formula & symmetry & functional & in-plane (ab) hole effective mass [m₀] & m*$_{h}$,∥c [m₀] \\
\hline
tetragonal Rb$_{2}$CuPdF$_{6}$ & I4/mmm, tetragonal & r²SCAN & 3.0 & 0.74 \\